Simulation summary

We ran harmonic transition-state theory on RPBE//rev-vdW-DF2 on the reaction Mo(N(CH3)2)4(NH)* → Mo(N(CH3)2)3(NH)* + N(CH3)2* on Mo/N-terminated β-Mo2N(001) and found that its log₁₀ of the forward rate constant k_f (s⁻¹) at 200 °C is 11.3, its log₁₀ of the forward rate constant k_f (s⁻¹) at 300 °C is 11.6, its log₁₀ of the forward rate constant k_f (s⁻¹) at 400 °C is 11.8 and its log10 of the site-normalized backward rate constant in s⁻¹ at unit coverages, 300 °C is -1.3.